First-principles data

[DFT-LDA] Ga4N2PSb (Cm) (remark: doubtful: it includes the strain energy of another functional's geometry): formation energy = -0.12 eV/atom
[r2SCAN+D3(BJ)-ATM] Ba2Ca2SiGeS8 (Pm): formation energy = -1.83 eV/atom
[DFT (r2SCAN)] Zn3SSe2 (#71): formation energy = -0.57 eV/atom
[SevenNet-0+D3(BJ) (machine-learned potential)] BeMn3Se4 (#8) (remark: doubtful): formation energy = -0.42 eV/atom
[DFT (r2SCAN)] In3Al2NP4 (#160): formation energy = -0.43 eV/atom
[hybrid DFT (HSE06)] YPdP (#194): formation energy = -1.49 eV/atom
[DFT (PBEsol)] KBiHf2O6 (#99): formation energy = -2.68 eV/atom
[SevenNet-l3i5 (machine-learned potential)] HfAl2Si (I4/mmm): formation energy = -0.42 eV/atom